DFT results

Formula & Symmetry & System & Theory & Remark & Result \\
\hline
Al(CH3)2Cl adsorbed on Al-terminated θ-CuAl2(001) & - & - & rev-vdW-DF2 & - & zero-point energy change on adsorption 0.01 eV; net Bader charge on the adsorbate -0.42 e; work function change on adsorption (one adsorbate per 1.46 nm²) 0.12 eV; highest harmonic wavenumber of the adsorbate 3005 cm-1 \\
bulk ZrF4 & C2/c & etch reaction ZrF4(s) + NH3(g) → ZrF3(NH2)(g) + HF(g) & HSE06-D3(BJ)//r2SCAN+rVV10 & only r2SCAN+rVV10 has a lab check's verdict & overall reaction energy per atom removed 3.46 eV \\